DFT results

With r²SCAN+rVV10//rev-vdW-DF2, we obtain for HCOOH(ads) → CHOH(ads) + O(ads) on Mo(110) at a F precoverage of 7.1 nm⁻² (surface cell area 1.12 nm²) (remark: the same calculation in rev-vdW-DF2 missed its lab check on clean surfaces' barriers; the barrier may be too high, as the path starts above the reactants' lowest state; the layer rearranges into a higher form than its reference, and a lower one may exist; any barrier to entering the layer is left out) a TS energy vs. gas-phase reactant of -1.25 eV. Calculations on the reaction Rh(C2H4)2(acac)* → Rh(CH3C(O)CHC(CH2)O)(C2H4)2* + H* on Rh(111) precovered with 23.5 B per nm² (1.57 nm² cell, acac: acetylacetonate) with RPBE//rev-vdW-DF2 (remark: the layer has a lower arrangement that the search missed; the search may have missed a lower arrangement of the layer) yield a TS energy vs. gas-phase reactant of 1.29 eV. Calculations on Ir(CH2CHCH2)(CO)3(a) → Ir(CH2CCH2)(CO)3(a) + H(a) on the Ir(111) facet with RPBE//rev-vdW-DF2 (remark: the barrier may be far too high, as the path may not begin at the reactant's lowest pose; it probably has a faster way to split) yield a TS energy vs. gas-phase reactant of -1.27 eV. Calculations on the reaction (CH3)2NNH2* → N(CH3)2* + NH2* on Ru(0001) precovered with 1.9 (EtCp) per nm² (surface cell area 1.59 nm²) with optB88-vdW//rev-vdW-DF2 (remark: the same calculation in rev-vdW-DF2 missed its lab check on clean surfaces' barriers; any barrier to entering the layer is left out) yield a TS energy vs. gas-phase reactant of -1.02 eV. Calculations on the reaction SiCl2F2(a) → SiCl2F(a) + F(a) on δ-Ni2Si(100), Ni termination, b < a < c axis convention with RPBE//rev-vdW-DF2 (remark: the path may rise further; only an estimate, as no saddle converged; further bonds break past the saddle) yield a TS energy vs. gas-phase reactant of 0.30 eV. With optB88-vdW//rev-vdW-DF2, we obtain for bond scission in AlH(CH3)2* to give AlH(CH3)* and CH3* on Al-terminated θ-CuAl2(001) with a pre-existing acac adlayer of 2.2 ligands per nm² (1.83 nm² cell, acac: acetylacetonate) (remark: the same calculation in rev-vdW-DF2 missed its lab check on clean surfaces' barriers; the layer has a lower arrangement that the search missed; the surface itself rearranges; counts from the reactant's rearranged layer) a TS energy vs. gas-phase reactant of -1.44 eV. Calculations on SiCl3OC(CH3)(CHC(CH3)(O))* → acac* + SiCl3* on the Si-terminated IrSi(011) surface (b < a < c) (acac: acetylacetonate) with RPBE//rev-vdW-DF2 yield a TS energy vs. gas-phase reactant of 1.52 eV. With r²SCAN+rVV10//rev-vdW-DF2, we obtain for TiF4* → TiF3* + F* on Si-terminated C54-TiSi2(111) with 17.6 Ti/nm² preadsorbed (surface cell area 1.36 nm²) (remark: the same calculation in rev-vdW-DF2 missed its lab check on clean surfaces' barriers; the saddle has no imaginary mode on a rigid slab) a TS energy vs. gas-phase reactant of -4.82 eV. With RPBE//rev-vdW-DF2, we obtain for the reaction Si3H8* → SiH3SiH2* + SiH3* on Mo/Si-terminated tetragonal MoSi2(110) (remark: it probably has a faster way to split) a TS energy vs. gas-phase reactant of -1.66 eV. Calculations on splitting of chemisorbed CoH(PF3)4 into adsorbed Co(PF3)4 and a hydrogen adatom on Si-terminated CoSi2(111) with RPBE//rev-vdW-DF2 yield a TS energy vs. gas-phase reactant of 1.59 eV.